At the optB88-vdW on rev-vdW-DF2 geometries level, an ordered monolayer of the thiol C12H26S (R-SH → RS* + ½ H2, R = dodecyl) on pristine Cu(100) (5.26 × 10¹⁴ molecules/cm², 2 per cell) (remark: this kind of calculation missed its lab check; without the metal adatoms that real thiolates bind; such changes were mostly too negative; noisy by about 0.05 eV) shows an overlayer-induced change in work function ΔW of -1.74 eV.